Calculated properties

Task: estimate the LAK on r2SCAN geometries result for an In atom (bonded to 4 O at 2.06 to 2.09 Å) in low-density non-crystalline InGaZnO₄ (mass density 4.75 g/cm³) (defect-free, quenched sample 8) (remark: such values missed their lab check, which had only other elements; a learned potential made the glass).
Answer: ¹¹⁵In nuclear quadrupole coupling constant (C_Q) 307 MHz